Relaxed structures from a DFT study of In on Si's site at the Si core of the basal 90° Shockley partial in SiC (P63mc)

They can include metastable forms and reference structures, such as a clean host or a free molecule. Learned potentials proposed many of the starting structures, and made any amorphous part.

The defect in the dipole's cell (C448InSi447, charge +2, net moment 1 μB), relaxed in r2SCAN:
896
Lattice="19.5304 -20.1947 -1.4829 17.7455 20.1947 1.5496 0 0 12.3107" pbc="T T T"
C 7.009 -2.978 -0.083
Si 5.33 -2.254 -0.101
C 19.1 -17.969 -0.021
Si 20.903 -17.346 -0.026
C 20.983 -15.452 -0.004
C 15.69 -15.413 0
Si 17.469 -14.792 0.001
Si 22.777 -14.831 0
C 17.5 -12.901 0.018
C 22.813 -12.925 0.024
Si 15.74 -12.261 0.022
Si 21.042 -12.288 0.023
Si 26.388 -12.325 0.045
C 10.426 -10.404 0.027
C 15.736 -10.386 0.037
C 21.05 -10.392 0.04
C 26.396 -10.406 0.05
Si 13.964 -9.766 0.037
Si 19.272 -9.757 0.042
Si 24.615 -9.761 0.047
C 8.645 -7.946 0.006
Si 10.418 -7.349 0.038
C 31.796 -5.306 0.025
Si 6.932 -4.85 -0.032
C 33.723 -2.83 0.002
Si 31.958 -2.169 0.027
C 13.94 -7.891 0.052
C 19.249 -7.861 0.058
C 24.609 -7.843 0.059
C 29.968 -7.835 0.051
Si 15.696 -7.251 0.06
Si 21.019 -7.235 0.061
Si 26.39 -7.204 0.061
C 10.41 -5.503 0.062
C 15.644 -5.37 0.082
C 20.967 -5.341 0.078
C 26.371 -5.281 0.073
Si 12.137 -4.813 0.083
Si 17.391 -4.725 0.084
Si 22.734 -4.703 0.081
Si 28.165 -4.633 0.055
C 12.083 -2.93 0.13
C 17.281 -2.833 0.104
C 22.626 -2.805 0.102
C 28.139 -2.682 0.054
Si 15.482 -2.217 0.117
Si 20.795 -2.193 0.101
Si 26.252 -2.124 0.116
C 15.263 -0.332 0.144
C 20.595 -0.307 0.115
C 32.304 -0.338 0.113
Si 18.778 0.323 0.114
Si 24.11 0.382 0.134
Si 10.319 -2.405 0.156
C 26.035 -0.219 0.197
Si 13.431 0.28 0.193
C 9.897 -0.573 0.452
C 8.309 -0.558 1.101
Si 7.888 -2.39 1.442
C 2.927 -0.32 1.419
C 29.69 -0.233 1.426
Si 4.758 0.291 1.369
C 4.937 2.181 1.433
Si 6.779 2.764 1.439
Si 18.25 -17.329 1.522
C 23.656 -15.475 1.534
C 18.327 -15.439 1.537
Si 14.839 -14.759 1.542
Si 20.113 -14.811 1.538
Si 7.764 -7.345 1.538
C 7.777 -5.492 1.522
C 4.433 -2.876 1.45
Si 2.709 -2.215 1.456
Si 34.662 -2.191 1.538
Si 29.213 -2.112 1.534
C 34.885 -0.292 1.53
Si 36.691 0.334 1.523
Si 31.48 0.391 1.536
C 31.59 2.288 1.531
Si 33.375 2.896 1.533
C 6.82 4.672 1.495
Si 10.429 10.426 1.543
C 15.797 12.305 1.533
C 21.098 12.282 1.535
Si 17.582 12.928 1.53
Si 22.869 12.889 1.535
Si 12.234 12.971 1.526
C 17.639 14.822 1.51
C 22.905 14.764 1.513
Si 14.096 15.473 1.507
Si 19.431 15.45 1.504
C 19.547 17.348 1.475
Si 17.804 17.993 1.479
C 25.487 -12.951 1.577
C 14.857 -12.882 1.557
C 20.15 -12.913 1.558
Si 13.094 -12.25 1.562
Si 18.385 -12.278 1.561
Si 23.712 -12.302 1.568
C 13.089 -10.391 1.574
C 18.388 -10.39 1.577
C 23.723 -10.396 1.582
Si 11.313 -9.794 1.569
Si 16.615 -9.756 1.579
Si 21.941 -9.76 1.582
Si 27.289 -9.763 1.592
C 11.301 -7.937 1.578
C 16.588 -7.869 1.596
C 21.925 -7.854 1.597
C 27.291 -7.833 1.597
Si 13.053 -7.288 1.593
Si 18.351 -7.24 1.6
Si 23.702 -7.222 1.6
Si 29.077 -7.199 1.593
C 13.018 -5.418 1.618
C 18.295 -5.353 1.619
C 23.662 -5.317 1.615
C 29.088 -5.266 1.587
Si 9.54 -4.913 1.602
Si 14.751 -4.747 1.625
Si 20.052 -4.716 1.62
Si 25.439 -4.667 1.616
Si 30.919 -4.686 1.578
C 19.939 -2.822 1.638
C 25.353 -2.753 1.641
C 30.988 -2.788 1.562
Si 18.127 -2.202 1.643
Si 23.494 -2.172 1.639
Si 21.442 0.339 1.644
C 10.513 2.084 1.647
C 15.946 2.202 1.642
C 21.268 2.227 1.624
C 26.446 2.395 1.626
Si 12.307 2.767 1.644
Si 17.706 2.837 1.629
Si 22.998 2.879 1.62
Si 28.166 3.06 1.575
C 12.24 4.67 1.601
C 17.621 4.725 1.603
C 22.932 4.757 1.595
C 28.184 4.889 1.559
Si 8.627 5.281 1.561
Si 14.023 5.329 1.599
Si 19.382 5.365 1.597
Si 24.671 5.428 1.581
Si 29.949 5.496 1.568
C 8.636 7.213 1.554
C 13.994 7.237 1.576
C 19.343 7.256 1.577
C 24.65 7.295 1.572
C 29.951 7.349 1.575
Si 12.205 7.858 1.568
Si 17.559 7.878 1.574
Si 22.871 7.895 1.573
Si 28.178 7.94 1.57
C 12.206 9.773 1.55
C 17.551 9.768 1.556
C 22.858 9.765 1.56
Si 15.776 10.403 1.551
Si 21.088 10.397 1.554
Si 26.394 10.39 1.566
C 9.556 -3.084 1.666
C 14.653 -2.855 1.655
Si 12.867 -2.257 1.678
C 17.932 -0.316 1.655
C 23.28 -0.284 1.659
Si 16.112 0.31 1.673
C 12.581 -0.376 1.76
Si 26.666 0.561 1.837
Si 10.707 0.186 1.891
Si 7.492 0.206 2.748
C 5.618 -0.361 2.879
Si 28.829 0.569 2.858
Si 6.932 -4.85 3.046
C 7.009 -2.978 2.994
Si 5.33 -2.254 2.977
Si 2.076 0.319 2.969
C 7.686 2.103 2.968
C 2.239 2.211 2.99
Si 4.057 2.823 2.981
Si 5.931 5.326 3.035
C 20.285 14.806 3.047
Si 22.067 15.422 3.043
Si 16.774 15.461 3.046
C 16.886 17.36 3.024
C 19.101 -17.97 3.057
Si 20.904 -17.346 3.051
C 20.982 -15.452 3.073
C 15.687 -15.417 3.077
Si 17.466 -14.795 3.079
Si 22.777 -14.831 3.077
C 17.498 -12.904 3.096
C 22.813 -12.925 3.101
Si 15.739 -12.265 3.099
Si 21.042 -12.288 3.101
Si 26.388 -12.325 3.123
C 10.428 -10.406 3.104
C 15.736 -10.388 3.114
C 21.05 -10.393 3.117
C 26.397 -10.406 3.128
Si 13.965 -9.764 3.114
Si 19.272 -9.758 3.119
Si 24.617 -9.759 3.124
C 8.646 -7.947 3.083
C 13.941 -7.89 3.13
C 19.249 -7.862 3.136
C 24.612 -7.839 3.136
C 29.971 -7.84 3.131
Si 10.418 -7.349 3.116
Si 15.696 -7.251 3.137
Si 21.02 -7.234 3.139
Si 26.394 -7.198 3.138
C 10.41 -5.503 3.14
C 26.378 -5.268 3.147
C 31.808 -5.328 3.116
Si 28.173 -4.61 3.117
C 33.725 -2.813 3.086
C 28.164 -2.617 3.091
Si 31.96 -2.164 3.087
C 32.227 -0.266 3.076
Si 34.047 0.353 3.067
C 34.202 2.243 3.072
C 29.022 2.404 3.068
Si 9.547 2.689 3.139
Si 30.78 2.972 3.071
C 9.529 4.623 3.118
C 14.94 4.708 3.143
C 20.284 4.735 3.138
C 25.551 4.834 3.13
C 30.813 4.835 3.09
Si 11.322 5.292 3.131
Si 16.712 5.352 3.138
Si 22.033 5.384 3.132
Si 27.3 5.484 3.104
C 11.312 7.215 3.109
C 16.674 7.25 3.116
C 22 7.266 3.115
C 27.296 7.335 3.108
Si 9.531 7.856 3.094
Si 14.885 7.869 3.112
Si 20.22 7.884 3.113
Si 25.519 7.92 3.11
C 9.536 9.78 3.082
C 14.881 9.77 3.093
C 20.208 9.766 3.096
C 25.51 9.776 3.104
Si 13.103 10.411 3.086
Si 18.437 10.402 3.091
Si 23.735 10.39 3.097
C 13.121 12.329 3.069
C 18.455 12.298 3.072
C 23.737 12.26 3.079
Si 14.917 12.938 3.069
Si 20.232 12.918 3.069
C 14.968 14.836 3.052
C 15.644 -5.369 3.159
C 20.968 -5.34 3.155
Si 12.137 -4.813 3.161
Si 17.391 -4.725 3.161
Si 22.734 -4.701 3.158
C 12.084 -2.93 3.207
C 17.28 -2.833 3.181
C 22.628 -2.801 3.176
Si 10.319 -2.405 3.233
Si 15.482 -2.216 3.195
Si 20.796 -2.191 3.176
Si 26.228 -2.107 3.182
C 15.262 -0.332 3.221
C 20.605 -0.305 3.184
Si 18.781 0.324 3.187
Si 24.047 0.374 3.224
C 13.251 2.17 3.195
C 18.617 2.214 3.169
C 23.877 2.259 3.169
Si 15.024 2.817 3.177
Si 20.364 2.851 3.161
Si 25.568 2.983 3.15
C 25.855 -0.233 3.304
Si 13.431 0.28 3.271
C 9.898 -0.573 3.53
C 8.309 -0.558 4.179
Si 4.76 0.291 4.447
C 4.433 -2.876 4.528
Si 7.888 -2.39 4.52
Si 2.71 -2.215 4.534
C 2.93 -0.32 4.498
C 29.524 -0.197 4.456
C 4.938 2.181 4.511
Si 6.779 2.764 4.517
C 18.007 19.89 4.539
Si 18.247 -17.33 4.598
C 23.656 -15.475 4.612
C 18.326 -15.439 4.614
Si 14.836 -14.763 4.619
Si 20.112 -14.812 4.615
C 14.855 -12.885 4.635
C 20.15 -12.913 4.635
Si 13.093 -12.251 4.633
Si 18.384 -12.278 4.638
Si 23.712 -12.302 4.645
C 13.088 -10.392 4.648
Si 11.312 -9.794 4.646
Si 7.764 -7.345 4.616
C 7.777 -5.492 4.599
Si 30.917 -4.676 4.649
C 30.979 -2.761 4.625
Si 34.666 -2.189 4.62
Si 29.185 -2.088 4.606
C 34.88 -0.293 4.598
Si 36.69 0.333 4.597
Si 31.406 0.416 4.559
C 31.576 2.292 4.606
Si 33.367 2.894 4.612
Si 28.176 3.03 4.618
C 6.82 4.672 4.572
C 28.181 4.869 4.632
Si 8.628 5.281 4.638
Si 29.952 5.469 4.63
C 8.636 7.213 4.632
C 29.953 7.332 4.645
Si 12.205 7.857 4.646
Si 28.18 7.938 4.647
C 12.207 9.772 4.628
C 17.551 9.769 4.633
C 22.855 9.767 4.638
Si 10.429 10.423 4.622
Si 15.776 10.403 4.629
Si 21.087 10.398 4.632
Si 26.395 10.388 4.643
C 15.797 12.307 4.611
C 21.097 12.283 4.612
Si 17.582 12.929 4.608
Si 22.869 12.889 4.613
Si 12.24 12.96 4.611
C 17.639 14.823 4.588
C 22.905 14.764 4.59
Si 14.096 15.477 4.589
Si 19.432 15.45 4.582
C 19.549 17.347 4.553
Si 17.807 17.993 4.557
C 25.487 -12.952 4.654
C 18.388 -10.391 4.654
C 23.723 -10.395 4.659
Si 16.615 -9.756 4.656
Si 21.941 -9.76 4.659
Si 27.289 -9.762 4.669
C 11.301 -7.937 4.656
C 16.588 -7.869 4.673
C 21.925 -7.854 4.675
C 27.292 -7.831 4.674
Si 13.053 -7.288 4.671
Si 18.351 -7.24 4.677
Si 23.703 -7.221 4.677
Si 29.077 -7.193 4.667
C 13.018 -5.418 4.696
C 18.295 -5.352 4.696
C 23.663 -5.316 4.692
C 29.087 -5.251 4.657
Si 9.54 -4.913 4.68
Si 14.751 -4.747 4.703
Si 20.051 -4.716 4.697
Si 25.44 -4.665 4.694
C 9.556 -3.084 4.744
C 14.653 -2.855 4.733
C 19.938 -2.82 4.713
C 25.356 -2.755 4.719
Si 18.127 -2.201 4.719
Si 23.487 -2.17 4.72
C 17.934 -0.315 4.729
Si 16.113 0.31 4.749
Si 21.423 0.339 4.732
C 10.513 2.084 4.725
C 15.947 2.202 4.72
C 21.258 2.228 4.705
C 26.442 2.383 4.694
Si 12.307 2.767 4.722
Si 17.707 2.837 4.706
Si 22.985 2.884 4.7
C 12.24 4.67 4.679
C 17.621 4.724 4.68
C 22.926 4.761 4.676
Si 14.023 5.328 4.677
Si 19.383 5.365 4.675
Si 24.66 5.442 4.664
C 13.994 7.236 4.654
C 19.344 7.256 4.655
C 24.644 7.305 4.652
Si 17.56 7.878 4.652
Si 22.868 7.899 4.652
Si 12.867 -2.257 4.755
C 12.582 -0.375 4.837
C 23.239 -0.284 4.755
Si 26.546 0.556 4.85
Si 10.707 0.186 4.969
Si 7.493 0.206 5.827
C 5.618 -0.361 5.958
Si 2.075 0.319 6.046
Si 28.895 0.564 6.01
C 7.686 2.103 6.046
C 19.098 -17.97 6.134
Si 20.902 -17.346 6.129
C 20.982 -15.453 6.15
Si 6.932 -4.85 6.123
C 7.009 -2.978 6.072
Si 5.331 -2.254 6.055
Si 31.953 -2.159 6.149
C 32.208 -0.262 6.07
Si 34.033 0.352 6.123
C 2.239 2.211 6.068
C 34.199 2.242 6.146
Si 4.057 2.823 6.059
Si 5.931 5.326 6.113
C 18.455 12.298 6.15
Si 14.918 12.939 6.147
Si 20.232 12.918 6.147
C 14.97 14.839 6.131
C 20.285 14.806 6.126
Si 22.067 15.422 6.121
Si 16.776 15.462 6.125
C 16.888 17.361 6.102
C 15.687 -15.416 6.154
Si 17.466 -14.794 6.156
Si 22.777 -14.831 6.154
C 17.498 -12.902 6.174
C 22.813 -12.925 6.178
Si 15.739 -12.262 6.175
Si 21.042 -12.288 6.178
Si 26.388 -12.325 6.2
C 10.426 -10.405 6.182
C 15.736 -10.386 6.19
C 21.05 -10.393 6.194
C 26.396 -10.406 6.205
Si 13.964 -9.766 6.191
Si 19.272 -9.757 6.196
Si 24.616 -9.759 6.202
C 8.645 -7.946 6.161
C 13.94 -7.891 6.207
C 19.248 -7.861 6.212
C 24.611 -7.84 6.214
C 29.97 -7.838 6.206
Si 10.418 -7.349 6.194
Si 15.696 -7.251 6.215
Si 21.019 -7.235 6.216
Si 26.394 -7.199 6.215
C 10.41 -5.503 6.217
C 15.645 -5.369 6.237
C 20.966 -5.341 6.232
C 26.377 -5.273 6.223
C 31.805 -5.326 6.187
Si 12.137 -4.813 6.239
Si 17.391 -4.725 6.239
Si 22.732 -4.704 6.234
Si 28.173 -4.611 6.194
C 33.72 -2.811 6.162
C 28.163 -2.627 6.169
C 18.614 2.214 6.249
C 23.874 2.262 6.242
C 28.999 2.393 6.151
Si 9.547 2.689 6.216
Si 20.36 2.853 6.242
Si 25.564 2.989 6.235
Si 30.776 2.966 6.153
C 9.53 4.623 6.195
C 14.941 4.708 6.221
C 20.283 4.736 6.218
C 25.549 4.838 6.2
C 30.806 4.829 6.165
Si 11.322 5.292 6.209
Si 16.713 5.352 6.215
Si 22.032 5.385 6.213
Si 27.3 5.483 6.174
C 11.312 7.216 6.187
C 16.675 7.249 6.194
C 22 7.267 6.194
C 27.295 7.335 6.182
Si 9.53 7.855 6.172
Si 14.886 7.868 6.19
Si 20.22 7.884 6.192
Si 25.518 7.921 6.189
C 9.535 9.779 6.16
C 14.883 9.768 6.171
C 20.208 9.766 6.174
C 25.51 9.777 6.183
Si 13.105 10.408 6.165
Si 18.437 10.402 6.169
Si 23.735 10.39 6.175
C 13.125 12.321 6.151
C 23.737 12.26 6.157
C 12.084 -2.93 6.285
C 17.282 -2.832 6.259
C 22.62 -2.805 6.252
Si 10.319 -2.405 6.311
Si 15.483 -2.216 6.273
Si 20.79 -2.191 6.254
Si 26.239 -2.115 6.256
C 15.264 -0.332 6.299
C 20.587 -0.306 6.267
Si 13.432 0.28 6.348
Si 18.774 0.324 6.268
Si 24.042 0.382 6.298
C 13.251 2.17 6.273
Si 15.024 2.817 6.255
C 25.903 -0.23 6.378
C 9.898 -0.573 6.608
C 8.309 -0.558 7.257
Si 4.759 0.291 7.525
C 4.433 -2.876 7.606
Si 7.888 -2.39 7.598
Si 2.71 -2.215 7.612
C 2.928 -0.32 7.576
C 29.619 -0.223 7.551
Si 31.426 0.391 7.596
C 4.937 2.181 7.589
Si 6.779 2.764 7.595
C 6.82 4.672 7.65
C 19.548 17.348 7.631
Si 17.806 17.993 7.636
C 18.007 19.89 7.614
Si 18.244 -17.33 7.676
C 23.656 -15.475 7.689
C 18.327 -15.438 7.692
Si 20.112 -14.812 7.692
Si 14.839 -14.748 7.693
C 25.487 -12.952 7.732
C 14.858 -12.874 7.711
C 20.151 -12.913 7.713
Si 13.093 -12.252 7.711
Si 18.387 -12.274 7.714
Si 23.711 -12.303 7.722
C 13.087 -10.392 7.727
C 18.388 -10.388 7.731
C 23.722 -10.396 7.736
Si 11.312 -9.794 7.724
Si 16.614 -9.755 7.733
Si 21.94 -9.76 7.737
Si 27.288 -9.763 7.747
C 11.3 -7.937 7.733
Si 7.764 -7.345 7.694
Si 13.053 -7.288 7.748
Si 29.075 -7.197 7.743
C 7.777 -5.492 7.677
C 29.084 -5.264 7.731
Si 30.913 -4.684 7.72
C 30.975 -2.786 7.689
Si 34.658 -2.19 7.699
Si 29.197 -2.102 7.681
C 34.877 -0.292 7.661
Si 36.685 0.333 7.668
C 31.581 2.284 7.681
Si 33.364 2.893 7.688
Si 28.158 3.052 7.698
C 28.18 4.885 7.704
Si 8.627 5.281 7.716
Si 24.667 5.433 7.748
Si 29.946 5.492 7.698
C 8.636 7.213 7.71
C 13.994 7.236 7.731
C 19.343 7.256 7.733
C 24.648 7.299 7.733
C 29.95 7.347 7.715
Si 12.205 7.857 7.724
Si 17.559 7.878 7.73
Si 22.87 7.896 7.731
Si 28.178 7.939 7.722
C 12.207 9.773 7.707
C 17.551 9.769 7.711
C 22.857 9.765 7.716
Si 10.429 10.424 7.698
Si 15.776 10.403 7.707
Si 21.088 10.397 7.71
Si 26.394 10.389 7.721
C 15.797 12.307 7.689
C 21.098 12.282 7.69
Si 17.582 12.929 7.686
Si 22.869 12.889 7.691
Si 12.239 12.961 7.686
C 17.639 14.823 7.667
C 22.905 14.764 7.668
Si 14.093 15.479 7.667
Si 19.432 15.45 7.66
C 16.587 -7.868 7.751
C 21.924 -7.855 7.752
C 27.29 -7.833 7.751
Si 18.351 -7.24 7.755
Si 23.7 -7.224 7.755
C 13.018 -5.418 7.773
C 18.295 -5.352 7.774
C 23.658 -5.321 7.768
Si 9.54 -4.913 7.757
Si 14.751 -4.747 7.781
Si 20.052 -4.716 7.776
Si 25.434 -4.673 7.765
C 9.556 -3.084 7.822
C 14.654 -2.855 7.81
C 19.939 -2.821 7.794
C 25.339 -2.766 7.778
Si 12.868 -2.257 7.833
Si 18.127 -2.201 7.799
Si 23.481 -2.173 7.79
C 17.932 -0.316 7.811
C 23.237 -0.286 7.824
Si 16.112 0.31 7.829
Si 21.421 0.339 7.805
C 10.513 2.084 7.803
C 15.946 2.202 7.798
C 21.26 2.227 7.784
C 26.423 2.411 7.764
Si 12.307 2.767 7.8
Si 17.706 2.837 7.785
Si 22.99 2.882 7.783
C 12.24 4.67 7.757
C 17.621 4.724 7.759
C 22.93 4.759 7.755
Si 14.023 5.328 7.754
Si 19.382 5.365 7.754
C 12.582 -0.376 7.915
Si 26.59 0.57 7.95
Si 10.707 0.186 8.046
Si 7.492 0.206 8.904
Si 28.719 0.598 8.937
C 5.618 -0.361 9.035
C 32.27 -0.346 9.02
C 7.009 -2.978 9.15
Si 5.33 -2.254 9.132
Si 2.07 0.319 9.123
C 7.686 2.103 9.124
C 2.237 2.211 9.145
Si 4.056 2.823 9.136
C 19.097 -17.97 9.211
Si 20.901 -17.346 9.206
C 20.982 -15.452 9.228
C 15.705 -15.379 9.232
Si 17.476 -14.777 9.234
Si 22.777 -14.831 9.232
C 8.646 -7.947 9.239
Si 6.932 -4.85 9.201
C 33.719 -2.829 9.245
C 28.121 -2.664 9.218
Si 31.95 -2.172 9.202
Si 34.035 0.345 9.192
C 34.192 2.242 9.227
C 29.022 2.406 9.208
Si 30.774 3.018 9.206
C 30.803 4.872 9.221
Si 5.93 5.326 9.19
Si 9.53 7.856 9.249
C 9.535 9.78 9.238
C 14.881 9.77 9.248
Si 13.103 10.412 9.244
Si 18.437 10.402 9.247
C 13.12 12.33 9.232
C 18.455 12.297 9.227
C 23.737 12.26 9.235
Si 14.917 12.939 9.225
Si 20.232 12.918 9.225
C 14.967 14.837 9.208
C 20.285 14.806 9.203
Si 22.067 15.422 9.198
Si 16.773 15.462 9.202
C 16.883 17.361 9.18
C 17.505 -12.891 9.252
C 22.813 -12.926 9.256
Si 15.742 -12.259 9.253
Si 21.042 -12.288 9.256
Si 26.388 -12.325 9.278
C 10.427 -10.406 9.26
C 15.736 -10.385 9.269
C 21.05 -10.393 9.272
C 26.396 -10.406 9.283
Si 13.964 -9.765 9.269
Si 19.272 -9.757 9.274
Si 24.615 -9.761 9.28
C 13.94 -7.891 9.285
C 19.249 -7.861 9.291
C 24.608 -7.843 9.291
C 29.968 -7.835 9.285
Si 10.418 -7.349 9.271
Si 15.696 -7.251 9.293
Si 21.019 -7.235 9.294
Si 26.389 -7.203 9.292
C 10.41 -5.503 9.295
C 15.644 -5.37 9.315
C 20.968 -5.34 9.31
C 26.367 -5.279 9.299
C 31.795 -5.305 9.276
Si 12.137 -4.813 9.316
Si 17.391 -4.725 9.317
Si 22.734 -4.703 9.314
Si 28.158 -4.625 9.259
C 17.281 -2.833 9.337
C 22.628 -2.803 9.334
Si 20.796 -2.192 9.334
Si 26.2 -2.125 9.312
C 20.6 -0.305 9.35
Si 18.779 0.323 9.348
C 18.616 2.214 9.327
C 23.881 2.255 9.325
Si 9.547 2.689 9.294
Si 15.024 2.817 9.333
Si 20.363 2.851 9.321
Si 25.58 2.968 9.311
C 9.529 4.623 9.273
C 14.94 4.708 9.299
C 20.284 4.735 9.296
C 25.557 4.824 9.292
Si 11.322 5.292 9.286
Si 16.712 5.352 9.293
Si 22.033 5.384 9.291
Si 27.306 5.477 9.257
C 11.311 7.215 9.264
C 16.674 7.25 9.272
C 22 7.266 9.272
C 27.299 7.331 9.263
Si 14.885 7.869 9.267
Si 20.22 7.884 9.269
Si 25.521 7.919 9.269
C 20.208 9.766 9.252
C 25.511 9.775 9.261
Si 23.736 10.389 9.253
C 12.084 -2.93 9.362
Si 10.319 -2.405 9.389
Si 15.482 -2.216 9.351
C 15.263 -0.332 9.377
C 25.817 -0.254 9.417
Si 13.431 0.28 9.427
Si 24.035 0.366 9.376
C 13.251 2.17 9.351
C 9.898 -0.573 9.685
C 8.309 -0.558 10.334
Si 4.758 0.291 10.602
C 4.432 -2.876 10.683
Si 7.888 -2.39 10.675
Si 2.709 -2.215 10.689
C 2.926 -0.32 10.652
C 34.86 -0.295 10.744
C 28.7 -0.191 10.698
Si 36.677 0.332 10.747
In 31.333 0.435 10.706
C 4.936 2.181 10.666
Si 6.779 2.764 10.672
C 6.82 4.672 10.728
C 17.639 14.822 10.744
C 22.905 14.764 10.746
Si 14.094 15.474 10.747
Si 19.431 15.45 10.737
C 19.547 17.348 10.708
Si 17.804 17.993 10.713
C 17.998 19.89 10.69
Si 18.248 -17.328 10.752
C 23.656 -15.475 10.767
C 18.329 -15.436 10.769
Si 20.114 -14.811 10.771
Si 14.843 -14.746 10.778
C 25.487 -12.952 10.81
C 14.858 -12.873 10.792
C 20.151 -12.912 10.792
Si 13.093 -12.251 10.794
Si 18.387 -12.273 10.794
Si 23.711 -12.303 10.8
C 13.087 -10.392 10.805
C 18.389 -10.387 10.811
C 23.722 -10.397 10.815
Si 11.312 -9.794 10.802
Si 16.615 -9.755 10.812
Si 21.94 -9.76 10.815
Si 27.288 -9.763 10.825
C 11.3 -7.936 10.811
C 16.587 -7.868 10.829
C 21.924 -7.855 10.83
C 27.29 -7.832 10.829
Si 7.764 -7.345 10.771
Si 13.053 -7.288 10.826
Si 18.351 -7.24 10.833
Si 23.701 -7.223 10.833
Si 29.074 -7.191 10.822
C 7.777 -5.492 10.755
C 23.662 -5.318 10.848
C 29.073 -5.249 10.812
Si 9.54 -4.913 10.835
Si 30.887 -4.638 10.803
C 30.912 -2.665 10.78
Si 34.657 -2.195 10.773
Si 29.006 -2.107 10.778
C 26.49 2.316 10.835
C 31.58 2.537 10.765
Si 33.378 2.94 10.766
Si 28.189 3.024 10.761
C 12.24 4.67 10.834
C 17.621 4.724 10.836
C 22.931 4.758 10.833
C 28.19 4.863 10.789
Si 8.627 5.281 10.794
Si 14.023 5.329 10.832
Si 19.382 5.365 10.831
Si 24.668 5.433 10.823
Si 29.955 5.48 10.784
C 8.636 7.213 10.787
C 13.993 7.236 10.809
C 19.343 7.256 10.811
C 24.648 7.298 10.809
C 29.953 7.339 10.8
Si 12.205 7.858 10.801
Si 17.559 7.878 10.808
Si 22.87 7.896 10.808
Si 28.181 7.938 10.802
C 12.206 9.773 10.784
C 17.551 9.768 10.789
C 22.857 9.765 10.794
Si 10.428 10.426 10.777
Si 15.776 10.403 10.784
Si 21.088 10.397 10.788
Si 26.395 10.389 10.799
C 15.797 12.306 10.765
C 21.098 12.282 10.768
Si 17.582 12.928 10.763
Si 22.869 12.889 10.769
Si 12.234 12.972 10.77
C 13.018 -5.418 10.851
C 18.295 -5.353 10.851
Si 14.751 -4.747 10.858
Si 20.052 -4.716 10.853
Si 25.44 -4.67 10.851
C 9.556 -3.084 10.899
C 14.653 -2.856 10.888
C 19.94 -2.822 10.871
C 25.359 -2.756 10.878
Si 12.867 -2.257 10.911
Si 18.127 -2.202 10.876
Si 23.491 -2.172 10.879
C 17.933 -0.316 10.889
C 23.255 -0.286 10.92
Si 16.112 0.31 10.906
Si 21.434 0.337 10.895
Si 26.658 0.455 10.9
C 10.513 2.084 10.881
C 15.946 2.202 10.876
C 21.265 2.226 10.864
Si 12.307 2.767 10.877
Si 17.706 2.837 10.863
Si 22.995 2.879 10.857
C 12.581 -0.376 10.993
Si 10.707 0.186 11.124
Si 7.492 0.206 11.982
C 5.617 -0.361 12.112
Si 2.07 0.32 12.2
C 7.686 2.103 12.201
C 2.237 2.211 12.222
Si 4.056 2.823 12.214
Si 34.054 0.347 12.297
Si 29.083 0.625 12.28
C 34.199 2.245 12.299
C 29.008 2.415 12.325
Si 30.795 3.032 12.328
C 30.802 4.875 12.347
Si 5.93 5.326 12.268
Si 27.307 5.478 12.331
C 11.311 7.216 12.342
C 16.674 7.25 12.349
C 22 7.265 12.349
C 27.299 7.332 12.338
Si 9.53 7.856 12.327
Si 14.885 7.869 12.345
Si 20.22 7.884 12.347
Si 25.522 7.92 12.344
C 9.535 9.78 12.315
C 14.881 9.77 12.326
C 20.208 9.766 12.329
C 25.511 9.776 12.338
Si 13.103 10.41 12.32
Si 18.437 10.402 12.324
Si 23.736 10.389 12.33
C 13.122 12.326 12.305
C 18.455 12.297 12.305
C 23.737 12.26 12.312
Si 14.919 12.936 12.302
Si 20.232 12.918 12.303
C 14.97 14.83 12.285
C 20.285 14.806 12.281
Si 22.067 15.422 12.276
Si 16.774 15.46 12.279
C 16.884 17.361 12.257
C 13.251 2.17 12.428
C 18.617 2.214 12.404
C 23.898 2.257 12.395
Si 9.546 2.689 12.372
Si 15.024 2.817 12.41
Si 20.364 2.852 12.396
Si 25.601 2.952 12.379
C 9.529 4.623 12.351
C 14.94 4.708 12.376
C 20.283 4.735 12.373
C 25.565 4.813 12.352
Si 11.322 5.292 12.364
Si 16.712 5.352 12.371
Si 22.033 5.383 12.367
C 17.997 19.89 13.768
